Simulation summary

Formula & Symmetry & System & Functional & Result \\
\hline
B27-TiB & - & - & PBEsol+DMFT & highest long-lived on-site d-electron moment in the paramagnetic (PM) phase 0.098 μ_B; maximum instantaneous local moment of a d shell 1.576 μ_B; quasiparticle mass renormalisation 1.149 \\
Ti$_3$Cu$_4$ & #139 & -1% uniaxial strain along [001] & PBEsol+DMFT & highest long-lived on-site d-electron moment in the paramagnetic (PM) phase 0.365 μ_B; maximum instantaneous local moment of a d shell 1.695 μ_B; quasiparticle mass renormalisation 1.329 \\
Ba4ZnCuO6 & C2/m & - & PBEsol+DMFT & highest long-lived on-site d-electron moment in the paramagnetic (PM) phase 0.777 μ_B; maximum instantaneous local moment of a d shell 0.916 μ_B \\
Hf$_3$NbN$_4$ & #187 & - & PBEsol+DMFT & highest long-lived on-site d-electron moment in the paramagnetic (PM) phase 0.069 μ_B; maximum instantaneous local moment of a d shell 1.579 μ_B; quasiparticle mass renormalisation 1.016 \\